When full-Heusler Co2CrGe (under biaxial strain of -1.5% in the (110) plane) is calculated with PBEsol+DMFT, the largest lasting magnetic moment of any d shell in the paramagnetic regime is 2.727 μB and the largest instantaneous d-electron local moment is 3.137 μB.